Q: What does PBE0-D3(BJ)//ωB97X-D3(BJ) give for the gas-phase dissociative electron attachment e⁻ + MnCp(CO)(N2) → Mn(CO)(N2) + Cp⁻ (remark: not checked against measurements; a ground state's spin is unsure)?
A: The reaction threshold energy from thermochemistry at 0 K is 1.48 eV.

Task: estimate the PBE0-D3(BJ)//ωB97X-D3(BJ) result for the gas-phase dissociative electron attachment e⁻ + PH(NEt2)2 → PH(NEt2)⁻ + NEt2 (remark: not checked against measurements).
Answer: reaction threshold energy from thermochemistry at 0 K 2.00 eV

Task: estimate the CCSD(T)//ωB97X-D3(BJ) result for the gas-phase ion-pair formation e⁻ + AsMe2(tBu) → AsMe(tBu)⁺ + CH3⁻ + e⁻ (remark: not checked against measurements).
Answer: reaction threshold energy from thermochemistry at 0 K 10.10 eV

Task: estimate the CCSD(T)//ωB97X-D3(BJ) result for the gas-phase dissociative ionization e⁻ + CoF(CO)3 → CoF(CO)2 + CO⁺ + 2 e⁻ (remark: not checked against measurements; some of this molecule's thresholds have a large triples correction; a ground state's spin is unsure).
Answer: reaction threshold energy from thermochemistry at 0 K 15.01 eV